Calculated properties

Within DFT (r2SCAN), intermetallic Pd4ZnIn3 (space group P4/mmm) (remark: +2.47 eV on another face) is found to have a difference in adsorption energy (C minus CH3) at the r2SCAN level of 2.91 eV.